First-principles data

amorphous InGaZnO4 with 6.9 OH per nm², band of the bend of OH bonded to two Zn (mixed with the W-F stretch of F bonded to W; the lower in wavenumber of 2 such; one mode per cell) at the reacting site before the step O-H* + O-WF5* → (O)2WF4* + HF (earlier: WF6 binds at O-H and loses F as HF), 1.2 nm² cell
functional: r²SCAN+rVV10
remark: such values missed their lab check in r2SCAN+rVV10; one small patch, and a learned potential made the glass
harmonic frequency: 637 cm-1

pristine Ir(111) slab, band of the antisymmetric C-H stretch of CH2 bonded to C and Ir (one mode per cell) at the reacting site before the step ZnEt* → Zn* + Et* (earlier: ZnEt2 dissociates at its bond to Et), 1.0 nm² per periodic cell
functional: rev-vdW-DF2
remark: such values missed their lab check in r2SCAN+rVV10
harmonic frequency: 2979 cm-1

B3 AlAs, interstitial hydrogen adjacent to a beryllium dopant on an aluminum site, charge 0, C3v symmetry, local vibrational mode: the 2nd highest of 5, 2-fold degenerate
functional: PBEsol at r²SCAN's lattice
vibrational wavenumber in the harmonic approximation using a cell with 64 sites and a single k point: 558 cm-1

OH-terminated α-cristobalite SiO<sub>2</sub>(101) with 4.9 single Si-OH groups per nm², band of the torsion of OH bonded to B (one mode per cell) at the reacting site before the step B-O-H* + HfCl4 → B-O-HfCl3* + HCl (earlier: BCl3 binds at O-H and loses Cl as HCl, then H2O replaces the grafted group's Cl with OH, releasing HCl (twice)), 1.6 nm² per periodic cell
functional: DFT-PBEsol
remark: such values missed their lab check in r2SCAN+rVV10
harmonic frequency: 489 cm-1

cubic GaAs, oxygen dopant on an arsenic site adjacent to a boron dopant on a gallium site, charge -1, Cs symmetry, local vibrational mode: the 2nd highest of 4
functional: PBEsol at r²SCAN's lattice
vibrational wavenumber in the harmonic approximation using a cell with 64 sites and a single k point: 546 cm-1

Si(100)-(2×1) with the dangling bond of each dimer atom saturated by H, band of the antisymmetric C-H stretch of CH2 bonded to two C (one mode per cell) at the reacting site after the step Si-H* + Ru(EtCp)(dmpd) → Si-Ru(EtCp)* + Hdmpd (dmpd = 2,4-dimethylpentadienyl), 1.2 nm² per periodic cell
functional: rev-vdW-DF2
remark: the product may have lower forms
harmonic frequency: 2939 cm-1

wurtzite ZnO in P63mc, Ga on Zn's site next to N on O's site, charge 0, Cs symmetry, local vibrational mode: the highest of 4, mainly a stretch of Ga-N
functional: DFT (r2SCAN)
remark: its lab check passed, but had no case like this
harmonic vibrational frequency: 732 cm-1
harmonic frequency ω with nitrogen-15 substituted for the defect's nitrogen-14 atom: 710 cm-1

ZB InP, indium vacancy defect adjacent to a silicon dopant on an indium site, charge -1, C1 symmetry, local vibrational mode: the highest of 7, mainly a stretch of P-Si
functional: RPBE at r²SCAN's lattice
vibrational wavenumber in the harmonic approximation using a cell with 64 sites and a single k point: 443 cm-1

rutile GeO2 in P42/mnm, Al on Ge's site next to N on O's site, charge +4, C1 symmetry, local vibrational mode: the 3rd highest of 4 found about its light atoms, mainly a stretch of O-Al
functional: HSE06 at r²SCAN's lattice
remark: its lab check passed, but had no case like this; the defect has a further local mode, which wasn't calculated; further local modes may be missing
harmonic vibrational frequency: 959 cm-1

β-Si3N4 in P63/m, Si on N's site next to Ti on Si's site, charge +2, Cs symmetry, local vibrational mode: the 2nd highest of 2, mostly of atoms other than the defect's Si, in a phonon gap
functional: DFT (r2SCAN)
remark: its lab check passed, but had no case like this; the ground state's spin is unsure; may lie within the host's longitudinal optical band
harmonic vibrational frequency: 770 cm-1
harmonic frequency ω with nitrogen-15 substituted for one nitrogen-14 atom at a distance of 1.94 Å from the defect's silicon: 755 cm-1

hydroxylated monoclinic HfO2(001), with 7.6 bridging OH per nm², band of the Mo-O stretch of O bonded to Hf and Mo (one mode per cell) at the reacting site after the step O-H* + O-MoO2Cl* → (O)2MoO2* + HCl (earlier: MoO2Cl2 binds at O-H and loses Cl as HCl), 1.1 nm² cell
functional: rev-vdW-DF2
remark: such values missed their lab check in r2SCAN+rVV10; the product may have lower forms
harmonic frequency: 806 cm-1

Ge(100)-(2×1) with the dangling bond of each dimer atom saturated by H, band of the antisymmetric C-H stretch of CH3 bonded to N (one mode per cell) at the reacting site after the step Ge-H* + Hf(NEtMe)4 → Ge-NEtMe* + HfH(NEtMe)3, 1.3 nm² per periodic cell
functional: r²SCAN+rVV10
remark: the product may have lower forms
harmonic frequency: 3076 cm-1
fundamental frequency in the Morse oscillator model: 2938 cm-1
harmonic frequency of the deuterated isotopologue (D replacing H): 2279 cm-1

ruthenium(0001) carrying a quarter monolayer of oxygen in hcp hollows, (2×2), band of the antisymmetric C-H stretch of CH3 bonded to N (the higher in wavenumber of 2 such; 9 modes per cell) at the reacting site after the step Ti(NMe2)4 → Ti(NMe2)3* + NMe2*, 1.0 nm² per periodic cell
functional: DFT-PBEsol
remark: such values missed their lab check in r2SCAN+rVV10; the product may have lower forms
harmonic band position averaged over modes with intensities as weights: 2943 cm-1

wurtzite GaN, cadmium dopant on a gallium site adjacent to a boron dopant on a gallium site, charge -1, C1 symmetry, local vibrational mode: the 4th highest of 7, in a phonon gap
functional: DFT (r2SCAN)
remark: its lab check passed, but had no case like this
harmonic vibrational frequency: 495 cm-1
harmonic vibrational frequency with the defect's ¹¹B replaced by ¹⁰B: 502 cm-1
harmonic frequency ω with nitrogen-15 substituted for one nitrogen-14 atom at a distance of 1.71 Å from the defect's boron: 489 cm-1

zincblende ZnS(110) surface with one H<sub>2</sub>S adsorbed per surface Zn atom and 1/3 of the molecules dissociated to SH + H, band of the scissor of SH2 bonded to Zn (3 modes per cell) at the reacting site before the step S-H* + HfCl4 → S-HfCl3* + HCl, 1.2 nm² per periodic cell
functional: DFT-PBEsol
harmonic band position averaged over modes with intensities as weights: 1097 cm-1

rhombohedral LaAlO<sub>3</sub> in R-3c, interstitial hydrogen adjacent to interstitial hydrogen, charge +2, Ci symmetry, local vibrational mode: the 5th highest of 5, shared by the defect's H and H
functional: DFT (r2SCAN)
harmonic vibrational frequency: 886 cm-1

pristine Cu(111) slab, band of the C-H stretch of CH bonded to two C and Ru (5 modes per cell) at the reacting site after the step RuCp2 → Ru(C5H5)* + C5H5*, 0.9 nm² per periodic cell
functional: r²SCAN+rVV10
remark: such values missed their lab check in r2SCAN+rVV10; the product may have lower forms
harmonic band position averaged over modes with intensities as weights: 3228 cm-1
fundamental frequency in the Morse oscillator model: 3102 cm-1
harmonic frequency of the deuterated isotopologue (D replacing H): 2399 cm-1

tungstenite (WS<sub>2</sub>) in P6<sub>3</sub>/mmc, interstitial hydrogen adjacent to a tantalum dopant on a tungsten site, 2H polytype, at the measured lattice, charge 0, C2v symmetry, local vibrational mode: the 2nd highest of 4
functional: RPBE
harmonic vibrational frequency: 1591 cm-1

AlN(0001) surface with 75% of the surface Al sites terminated by OH and 25% by H<sub>2</sub>O, band of the torsion of OH2 bonded to Al (mixed with the Al-O stretch of OH bonded to Al; one mode per cell), 1.0 nm² per periodic cell
functional: r²SCAN+rVV10
remark: the slab has an unscreened polarization field; noisy force constants
harmonic frequency: 759 cm-1

monoclinic Ga<sub>2</sub>O<sub>3</sub>, silicon dopant on a gallium site adjacent to a lithium dopant on a gallium site, charge 0, at a 4-fold site of Ga, C1 symmetry, local vibrational mode: the highest of 3, mainly a stretch of O-Si
functional: PBEsol at r²SCAN's lattice
remark: its lab check passed, but had no case like this
harmonic vibrational frequency: 957 cm-1

pristine Mo(110) slab, band of the antisymmetric C-H stretch of CH3 bonded to three Mo (the lower in wavenumber of 2 such; one mode per cell) at the reacting site after the step AlMe3 → AlMe2* + Me*, 1.1 nm² per periodic cell
functional: r²SCAN+rVV10
remark: such values missed their lab check in r2SCAN+rVV10; the product may have lower forms
harmonic frequency: 2785 cm-1
fundamental frequency in the Morse oscillator model: 2640 cm-1
harmonic frequency of the deuterated isotopologue (D replacing H): 2053 cm-1

Si<sub>0.5</sub>Ge<sub>0.5</sub>(100) with OH bonded to each dimer's Si and H bonded to its Ge, alternating from side to side along the dimer row, band of the Si-O stretch of O bonded to Hf and Si (mixed with the symmetric N-C stretch of CH3 bonded to N; Hf-O stretch of O bonded to Hf and Si; one mode per cell) at the reacting site after the step O-H* + Hf(NMe2)4 → O-Hf(NMe2)3* + HNMe2, 1.2 nm² per periodic cell
functional: DFT-PBEsol
remark: one random arrangement of the alloy; the product may have lower forms
harmonic frequency: 989 cm-1

2H-MoS<sub>2</sub>, selenium dopant on a sulfur site adjacent to a nitrogen dopant on a sulfur site, 2H polytype, at the measured lattice, charge 0, C1 symmetry, local vibrational mode: the 2nd highest of 4
functional: DFT (r2SCAN)
harmonic vibrational frequency: 564 cm-1
harmonic frequency ω with nitrogen-15 substituted for the defect's nitrogen-14 atom: 547 cm-1

cubic BAs, interstitial hydrogen adjacent to a carbon dopant on an arsenic site, charge -1, C3v symmetry, local vibrational mode: the 2nd highest of 7 found about its light atoms, a bend or wag of H across its bond to B, 2-fold degenerate
functional: PBEsol at r²SCAN's lattice
remark: further local modes may be missing
vibrational wavenumber in the harmonic approximation using a cell with 64 sites and a single k point: 894 cm-1

hydroxylated α-Al2O3(0001), with 15.3 bridging OH per nm², band of the bend of OH bonded to two Al (mixed with the bend of OH bonded to two Al and Hf; the highest in wavenumber of 3 such; one mode per cell) at the reacting site before the step O-H* + (O)2HfCl2* → (O)3HfCl* + HCl (earlier: HfCl4 binds at O-H and loses Cl as HCl, then the grafted group loses Cl as HCl to another O-H), 1.4 nm² cell
functional: DFT-PBEsol
remark: such values missed their lab check in r2SCAN+rVV10
harmonic frequency: 1039 cm-1

hexagonal La2O3 in P-3m1, Al on La's site next to Zr on La's site, charge +1, C1 but nearly Cs symmetry, local vibrational mode: the 4th highest of 4 found about its light atoms, mainly a stretch of O-Al
functional: DFT (r2SCAN)
remark: its lab check passed, but had no case like this
harmonic vibrational frequency: 632 cm-1
harmonic vibrational frequency with ¹⁸O substituted for ¹⁶O at an O site 1.81 Å from the defect Al atom: 616 cm-1

pristine Rh(111) slab, gain peak (mostly the antisymmetric C-H stretch of CH3 bonded to Si; the higher in wavenumber of 2 such) in the infrared difference spectrum (after less before, reacting groups only, field normal to the surface, 20 cm-1 line width) of the step SiMe3(NMe2) → SiMe3* + NMe2*, 1.0 nm² per periodic cell
functional: r²SCAN+rVV10
remark: such values missed their lab check in r2SCAN+rVV10; the product may have lower forms
harmonic frequency: 3061 cm-1

monoclinic ZrO2 in P21/c, Si on Zr's site next to Si on Zr's site, charge +1, C1 symmetry, local vibrational mode: the highest of 3, mainly a stretch of O-Si
functional: DFT (r2SCAN)
remark: its lab check passed, but had no case like this
harmonic vibrational frequency: 920 cm-1
vibrational wavenumber in the harmonic approximation using a cell with 72 sites and a single k point: 916 cm-1
harmonic LVM frequency (²⁸Si → ³⁰Si at both defect Si atoms): 910 cm-1
harmonic vibrational frequency with ¹⁸O substituted for ¹⁶O at an O site 1.64 Å from the defect Si atom: 899 cm-1